We ran ωB97X-D3(BJ) on gaseous RuH2(CO)⁻ (doublet, anion of: carbonyldihydridoruthenium) and found that its Hirshfeld partial charge on ruthenium is -0.10 e, its min. signed Hirshfeld charge on one H atom is -0.33 e, its highest net charge on an individual hydrogen atom from Hirshfeld population analysis is -0.15 e, its sum of Hirshfeld atomic charges over the CO ligand is -0.43 e, its Hirshfeld ρs(Ru) is 1.03 and its minimum H atomic spin population (Hirshfeld) is -0.01. When gaseous RuMe(CO)2 (name: dicarbonyl(methyl)ruthenium) is calculated with ωB97X-D3(BJ), the Hirshfeld partial charge on ruthenium is 0.41 e, the Hirshfeld (stockholder) charge of the coordinated methyl group is -0.24 e, the lowest sum of C and O Hirshfeld charges within one carbonyl ligand is -0.10 e, the most positive stockholder (Hirshfeld) charge on a single carbon monoxide ligand is -0.07 e, the Hirshfeld ρs(Ru) is 0.98 and the Hirshfeld spin population on CH₃ is 0.01. When gaseous RuCl3(OH)⁺ (doublet, cation of: trichloro(hydroxo)ruthenium) is calculated with ωB97X-D3(BJ), the Hirshfeld partial charge on ruthenium is 0.75 e, the min. signed Hirshfeld charge on one Cl atom is 0.04 e, the highest net charge on an individual chlorine atom from Hirshfeld population analysis is 0.08 e, the Hirshfeld (stockholder) charge of coordinated OH is 0.04 e, the Hirshfeld ρs(Ru) is 0.61 and the minimum Cl atomic spin population (Hirshfeld) is 0.10. We ran ωB97X-D3(BJ) on gaseous Ru(EtCp)Me⁻ (doublet, anion of: (ethylcyclopentadienyl)(methyl)ruthenium) (remark: a ground state's spin is unsure) and found that its Hirshfeld partial charge on ruthenium is 0.12 e, its Hirshfeld charge of the ethylcyclopentadienyl group is -0.70 e, its Hirshfeld (stockholder) charge of the coordinated methyl group is -0.42 e, its Hirshfeld ρs(Ru) is 0.85, its Hirshfeld spin population on the ethylcyclopentadienyl ligand is 0.10 and its Hirshfeld spin population on CH₃ is 0.05. We ran ωB97X-D3(BJ) on gaseous RuF(CO)2 (name: dicarbonylfluororuthenium) and found that its Hirshfeld partial charge on ruthenium is 0.48 e, its Hirshfeld partial charge on fluorine is -0.37 e, its lowest sum of C and O Hirshfeld charges within one carbonyl ligand is -0.07 e, its most positive stockholder (Hirshfeld) charge on a single carbon monoxide ligand is -0.04 e, its Hirshfeld ρs(Ru) is 0.98 and its Hirshfeld ρs(F) is 0.01. When gaseous RuF2(OH) (name: difluoro(hydroxo)ruthenium) is calculated with ωB97X-D3(BJ), the Hirshfeld partial charge on ruthenium is 0.78 e, the Hirshfeld charge per F atom is -0.31 e, the Hirshfeld (stockholder) charge of coordinated OH is -0.16 e, the Hirshfeld ρs(Ru) is 2.50, the Hirshfeld spin population ρ_spin of each F is 0.18 and the unpaired spin population on the hydroxyl ligand from Hirshfeld analysis is 0.15. When gaseous RuCl2Br⁺ (triplet, cation of: bromodichlororuthenium) is calculated with ωB97X-D3(BJ) (remark: a ground state's spin is unsure), the Hirshfeld partial charge on ruthenium is 0.58 e, the Hirshfeld charge per Cl atom is 0.11 e, the Hirshfeld partial charge on bromine is 0.20 e, the Hirshfeld ρs(Ru) is 1.51, the Hirshfeld spin population ρ_spin of each Cl is 0.16 and the Hirshfeld ρs(Br) is 0.17. We ran ωB97X-D3(BJ) on gaseous RuO(OH)2⁺ (doublet, cation of: dihydroxooxoruthenium) and found that its Hirshfeld partial charge on ruthenium is 1.03 e, its partial charge (Hirshfeld) of the lone O on central Ru is -0.08 e, its charge on each hydroxyl ligand (Hirshfeld) is 0.02 e, its Hirshfeld ρs(Ru) is 0.70, its Hirshfeld spin population of the monatomic O ligand on the central Ru is 0.01 and its Hirshfeld spin population on each OH ligand is 0.15. We ran ωB97X-D3(BJ) on gaseous RuO2H⁺ (triplet, rearranged, cation of: hydridodioxoruthenium) and found that its Hirshfeld partial charge on ruthenium is 1.13 e, its min. signed Hirshfeld charge on one O atom is -0.25 e, its highest net charge on an individual oxygen atom from Hirshfeld population analysis is -0.12 e, its Hirshfeld partial charge on hydrogen is 0.24 e, its Hirshfeld ρs(Ru) is 1.50 and its minimum O atomic spin population (Hirshfeld) is 0.08. We ran ωB97X-D3(BJ) on gaseous RuH2(CO)2⁻ (doublet, anion of: dicarbonyldihydridoruthenium) and found that its Hirshfeld partial charge on ruthenium is 0.03 e, its Hirshfeld charge per H atom is -0.22 e, its charge per CO ligand (Hirshfeld) is -0.29 e, its Hirshfeld ρs(Ru) is 1.01, its Hirshfeld spin population ρ_spin of each H is 0.00 and its net spin population on each carbon monoxide ligand by Hirshfeld partitioning is -0.01. When gaseous Ru(CO)(PF3) (name: carbonyl(trifluorophosphine)ruthenium) is calculated with ωB97X-D3(BJ) (remark: a ground state's spin is unsure), the Hirshfeld partial charge on ruthenium is 0.19 e, the sum of Hirshfeld atomic charges over the CO ligand is -0.15 e and the PF3 ligand charge (Hirshfeld) is -0.04 e. When gaseous Ru(PF3)3 (name: tris(trifluorophosphine)ruthenium) is calculated with ωB97X-D3(BJ) (remark: a ground state's spin is unsure), the Hirshfeld partial charge on ruthenium is 0.07 e, the least positive Hirshfeld charge on one trifluorophosphine ligand is -0.05 e and the most positive Hirshfeld charge on one trifluorophosphine ligand is 0.03 e. When gaseous RuMe⁺ (quintet, cation of: methylruthenium) is calculated with ωB97X-D3(BJ) (remark: a ground state's spin is unsure), the Hirshfeld partial charge on ruthenium is 0.91 e, the Hirshfeld (stockholder) charge of the coordinated methyl group is 0.09 e, the Hirshfeld ρs(Ru) is 3.66 and the Hirshfeld spin population on CH₃ is 0.34. When gaseous Ru(OMe)3 (name: trimethoxoruthenium) is calculated with ωB97X-D3(BJ), the Hirshfeld partial charge on ruthenium is 0.57 e, the Hirshfeld charge summed over the atoms of a single methoxo ligand is -0.19 e, the Hirshfeld ρs(Ru) is 0.90 and the Hirshfeld spin population ρs of each OCH₃ ligand is 0.03. We ran ωB97X-D3(BJ) on gaseous Ru(CO)4(N2)⁻ (doublet, in loosely held pieces, anion of: tetracarbonyl(dinitrogen)ruthenium) and found that its Hirshfeld partial charge on ruthenium is 0.07 e and its Hirshfeld ρs(Ru) is 0.54. We ran ωB97X-D3(BJ) on gaseous RuO2I2 (name: diiododioxoruthenium) and found that its Hirshfeld partial charge on ruthenium is 0.63 e, its Hirshfeld charge per O atom is -0.26 e and its Hirshfeld charge per I atom is -0.06 e. When gaseous Ru(C2H4) (name: (ethylene)ruthenium) is calculated with ωB97X-D3(BJ), the Hirshfeld partial charge on ruthenium is 0.25 e, the total Hirshfeld charge of the C2H4 fragment is -0.25 e, the Hirshfeld ρs(Ru) is 1.97 and the Hirshfeld spin population on the ethylene ligand is 0.03. When gaseous Ru(CO)3(OH2)⁻ (doublet, in loosely held pieces, anion of: aquatricarbonylruthenium) is calculated with ωB97X-D3(BJ), the Hirshfeld partial charge on ruthenium is 0.00 e and the Hirshfeld ρs(Ru) is 0.58. When gaseous Ru(Me-amd)(CO)2⁺ (singlet, cation of: dicarbonyl(N,N'-dimethylacetamidinato)ruthenium) is calculated with ωB97X-D3(BJ) (remark: a ground state's spin is unsure), the Hirshfeld partial charge on ruthenium is 0.57 e, the Hirshfeld charge on the N,N'-dimethylacetamidinato ligand is 0.25 e, the lowest sum of C and O Hirshfeld charges within one carbonyl ligand is 0.08 e and the most positive stockholder (Hirshfeld) charge on a single carbon monoxide ligand is 0.10 e. We ran ωB97X-D3(BJ) on gaseous RuMeCl⁺ (quartet, cation of: chloro(methyl)ruthenium) and found that its Hirshfeld partial charge on ruthenium is 0.84 e, its Hirshfeld (stockholder) charge of the coordinated methyl group is 0.13 e, its Hirshfeld partial charge on chlorine is 0.02 e, its Hirshfeld ρs(Ru) is 2.63, its Hirshfeld spin population on CH₃ is -0.02 and its Hirshfeld ρs(Cl) is 0.39. When gaseous RuI2⁻ (quartet, anion of: ruthenium diiodide) is calculated with ωB97X-D3(BJ), the Hirshfeld partial charge on ruthenium is -0.07 e, the Hirshfeld charge per I atom is -0.46 e, the Hirshfeld ρs(Ru) is 2.73 and the Hirshfeld spin population ρ_spin of each I is 0.13. When gaseous RuH2 (name: ruthenium dihydride) is calculated with ωB97X-D3(BJ), the Hirshfeld partial charge on ruthenium is 0.23 e, the Hirshfeld charge per H atom is -0.12 e, the Hirshfeld ρs(Ru) is 2.00 and the Hirshfeld spin population ρ_spin of each H is 0.00. We ran ωB97X-D3(BJ) on gaseous Ru(CO)(PMe3)⁻ (doublet, anion of: carbonyl(trimethylphosphine)ruthenium) and found that its Hirshfeld partial charge on ruthenium is -0.31 e, its sum of Hirshfeld atomic charges over the CO ligand is -0.48 e, its Hirshfeld charge on the trimethylphosphine ligand is -0.21 e, its Hirshfeld ρs(Ru) is 0.67, its integrated spin density on the CO ligand (Hirshfeld partitioning) is 0.18 and its Hirshfeld spin population of coordinated trimethylphosphine is 0.15. We ran ωB97X-D3(BJ) on gaseous Ru(Me-amd)⁻ (quintet, anion of: (N,N'-dimethylacetamidinato)ruthenium) and found that its Hirshfeld partial charge on ruthenium is -0.45 e, its Hirshfeld charge on the N,N'-dimethylacetamidinato ligand is -0.55 e, its Hirshfeld ρs(Ru) is 3.78 and its Hirshfeld spin population on the N,N'-dimethylacetamidinato ligand is 0.22. When gaseous RuBr2(CO)2 (name: dibromodicarbonylruthenium) is calculated with ωB97X-D3(BJ), the Hirshfeld partial charge on ruthenium is 0.42 e, the Hirshfeld charge per Br atom is -0.25 e and the charge per CO ligand (Hirshfeld) is 0.04 e. When gaseous RuH2Cl (name: chlorodihydridoruthenium) is calculated with ωB97X-D3(BJ) (remark: a species has a lower, rearranged form), the Hirshfeld partial charge on ruthenium is 0.35 e, the Hirshfeld charge per H atom is -0.07 e, the Hirshfeld partial charge on chlorine is -0.22 e, the Hirshfeld ρs(Ru) is 0.93, the Hirshfeld spin population ρ_spin of each H is -0.01 and the Hirshfeld ρs(Cl) is 0.09. When gaseous RuF4⁻ (quartet, anion of: ruthenium tetrafluoride) is calculated with ωB97X-D3(BJ), the Hirshfeld partial charge on ruthenium is 0.50 e, the Hirshfeld charge per F atom is -0.38 e, the Hirshfeld ρs(Ru) is 2.49 and the Hirshfeld spin population ρ_spin of each F is 0.13. When gaseous Ru(OAc)2 (name: bis(acetato)ruthenium) is calculated with ωB97X-D3(BJ), the Hirshfeld partial charge on ruthenium is 0.52 e, the Hirshfeld charge on each acetato ligand is -0.26 e, the Hirshfeld ρs(Ru) is 1.89 and the Hirshfeld spin population on each acetato ligand is 0.06. We ran ωB97X-D3(BJ) on gaseous Ru(PhEt) (name: (ethylbenzene)ruthenium) and found that its Hirshfeld partial charge on ruthenium is 0.19 e, its Hirshfeld charge on the ethylbenzene ligand is -0.18 e, its Hirshfeld ρs(Ru) is 1.88 and its Hirshfeld spin population on the ethylbenzene ligand is 0.12. We ran ωB97X-D3(BJ) on gaseous Ru(O2CH)3 (name: tris(formato)ruthenium) and found that its Hirshfeld partial charge on ruthenium is 0.64 e, its Hirshfeld charge on each formato ligand is -0.21 e, its Hirshfeld ρs(Ru) is 0.92 and its Hirshfeld spin population on each formato ligand is 0.03. When gaseous Ru(EtCp)(CO)2 (name: dicarbonyl(ethylcyclopentadienyl)ruthenium) is calculated with ωB97X-D3(BJ), the Hirshfeld partial charge on ruthenium is 0.24 e, the Hirshfeld charge of the ethylcyclopentadienyl group is -0.04 e, the charge per CO ligand (Hirshfeld) is -0.10 e, the Hirshfeld ρs(Ru) is 0.71, the Hirshfeld spin population on the ethylcyclopentadienyl ligand is 0.13 and the net spin population on each carbon monoxide ligand by Hirshfeld partitioning is 0.08. When gaseous RuO4 (name: ruthenium tetroxide) is calculated with ωB97X-D3(BJ), the Hirshfeld partial charge on ruthenium is 1.07 e and the Hirshfeld charge per O atom is -0.27 e.